First-principles data

Ge1 Ni1 P3 in No. 9 by DFT (LDA) => near-Fermi-level density of states (DOS, window half-width ≈ 0.4 eV) 0.298 states/eV per atom
C2 Hf1 N2 Nb3 in No. 8, (010) face, 4.6 Å film by DFT (r2SCAN) => near-Fermi-level density of states (DOS, window half-width ≈ 0.2 eV) 0.659 states/eV per atom
Nb1 V5 in No. 164, (10-10) face, 7.4 Å film by AM05 (remark: doubtful: it includes the strain energy of another functional's geometry) => surface energy σ 3.0 J m-2
Y2IrNi3Ga4 in P-4m2, neutral Ga-on-Y antisite, 30-atom cell, from the pure elements by MACE-MPA-0 (machine-learned potential) => formation enthalpy 2.9 eV
Hf2 N4 Nb1 V1 in No. 8, (010) face, 4.7 Å film by PBEsol+DMFT => largest local d moment surviving at long times in the paramagnet 0.463 μ_B, maximum instantaneous local moment of a d shell 1.776 μ_B, quasiparticle mass enhancement 1/Z 1.238
Hf1 Pt2 S3 Se3 in No. 156, tellurium dopant on a selenium site (Te(Se)) (site 2 of 3), 1 in 12 by r²SCAN+D3(BJ) => a-axis lattice constant 3.649 Å, c lattice constant 16.52 Å, ⟨d⟩ from the doped site to its 3 NNs 2.856 Å, relative change in volume per atom 0.844 %
La3 Li1 O12 Ti4 in No. 8, neutral oxygen vacancy defect (Vac(O)) (site 8 of 8), 40-atom cell by DFT (r2SCAN) => average outward breathing displacement of the defect's nearest neighbours 0.083 Å, max. displacement of host atoms 0.232 Å
H1 Pd3 Tl1 in No. 221, lead dopant on a thallium site (Pb(Tl)), 1 in 7 by DFT (r2SCAN) (remark: doubtful: the average over energy may be far from the value at the Fermi level itself, and can even change the other way) => near-Fermi-level density of states (DOS, window half-width ≈ 0.4 eV) 0.131 states/eV per atom
Cu1 Mg1 Pt1 Sc1 in No. 216, neutral copper vacancy defect (Vac(Cu)), 32-atom cell, from the pure elements by DFT-PBEsol => formation enthalpy 0.4 eV
Ba1 O3 Pt1 Sr1 in No. 12, (100) face, 6.5 Å film by hybrid DFT (HSE06) => theoretical direct gap E_g,dir 1.982 eV
Ag1 Hf1 Sc1 in No. 62, (001) face, 12.0 Å film by hybrid DFT (HSE06) (remark: doubtful: it includes the strain energy of another functional's geometry) => surface energy σ 2.2 J m-2
Rb2MnSe2 in Ibam, Na substituting for Rb, 1 in 12 by DFT-PBEsol (remark: not the ground state) => total magnetic moment per cell 30 μ_B, largest on-site spin moment 4.231 μ_B